1. gaseous Mo(CO)5(NMe3)⁺, doublet, cation of: pentacarbonyl(trimethylamine)molybdenum: ωB97X-D3(BJ) Hirshfeld charge on Mo 0.33 e, minimum Hirshfeld fragment charge of one carbonyl ligand 0.06 e, most positive Hirshfeld charge on a single CO ligand 0.07 e, Hirshfeld charge on the trimethylamine ligand 0.33 e, Hirshfeld spin population on the Mo atom 0.69, lowest Hirshfeld spin population among the carbonyl ligands 0.05